Simulation summary

NaBa2Sr2Ta3O12 [Fmmm, orthorhombic] by B3PW91 => computed E_gap 4.9 eV
NaO2Cl(0 1 0) slab [C2/c, monoclinic], 12.9 Å thin film by HISS => EA 0.8 eV